transition-state theory on HSE06-D3(BJ)//r2SCAN+rVV10 gives the etch step (*O)SiF3 + FNO(g) → *ONO + SiF4(g) (FNO breaking the last Si-O back bond; once the site has reacted with 2 HF) on a-SiO₂ with 4.1 F atoms/nm² (at the silicon atom originally bound to fluorine at 1.56, 1.57 and 1.57 Å and to oxygen at 1.60 Å, with the 1.60 Å bond being cleaved, 1.45 nm² slab model) (remark: r2SCAN+rVV10 missed its lab check on barriers; a lower path may exist; one patch of a glass that a learned potential made; one site of one small amorphous model; the surface is metastable, as it has a lower form) a log10 of the rate of passage through the TS in s⁻¹ per free site from the gas-phase reactant at 1 Torr and 25 °C of -7.3, a log10 of the rate of passage through the TS in s⁻¹ per free site from the gas-phase reactant at 1 Torr and 250 °C of -4.1, a log10 of the rate of passage through the TS in s⁻¹ per free site from the gas-phase reactant at 1 Torr and 600 °C of -2.1, a log10 k (k in s⁻¹, reaction from the adsorbed state, 25 °C) of -1.9, a log10 k (k in s⁻¹, reaction from the adsorbed state, 250 °C) of 3.4 and a log10 k (k in s⁻¹, reaction from the adsorbed state, 600 °C) of 6.2.
transition-state theory on rev-vdW-DF2//r2SCAN+rVV10 gives the etch step (*Ge)(*GeF)2GeF + HCl(g) → (*Ge)(*GeF)GeClF + *GeHF (HCl breaking the Ge-Ge chain bond) on Ge(110), with one F on each top Ge atom (1.36 nm² cell) (remark: r2SCAN+rVV10 missed its lab check on barriers) a log10 of the rate of passage through the TS in s⁻¹ per free site from the gas-phase reactant at 1 Torr and 25 °C of -18.6, a log10 of the rate of passage through the TS in s⁻¹ per free site from the gas-phase reactant at 1 Torr and 250 °C of -9.5, a log10 of the rate of passage through the TS in s⁻¹ per free site from the gas-phase reactant at 1 Torr and 600 °C of -4.5, a log10 k (k in s⁻¹, reaction from the adsorbed state, 25 °C) of -13.2, a log10 k (k in s⁻¹, reaction from the adsorbed state, 250 °C) of -2.4 and a log10 k (k in s⁻¹, reaction from the adsorbed state, 600 °C) of 3.4.